Computed values

compound; space group; case; theory; computed bandgap [eV]
rhombohedral Ti₂S₃ (dititanium trisulfide); R3̄, rhombohedral; +3% uniaxial strain along [11-20]; r2SCAN+D3(BJ)-ATM; 0.0
Rb2CdPb; Cmcm; -; HSE06; 0.3